Computed values

At the r2SCAN level, NaCa2PuF8 (space group I4/mmm) shows a Pu-site μ_spin magnitude (incl. SOC) of 4.32 μ_B and a total spin magnetization with SOC of 4.89 μB per formula unit.

According to r2SCAN, RaBe2Si2O7 (space group Pmn2_1) has an E_f of -3.14 eV per atom.

According to r2SCAN, Gd(CO3)F (space group P-62m) has a DOS effective mass m_d* of the conduction band of 42 m0, a CB effective density of states at room temperature of 6.9e+21 per cm³, an energy offset of the next same-spin conduction band of 0.00 eV, a spin splitting between the conduction band edges of 1.30 eV, an effective mass (holes) of 2.6 m0 and a m_dh* of 6.7 m0.

At the HSE06 level, Rb5UO5 (space group C2/m) shows a calculated band gap of 0.00 eV.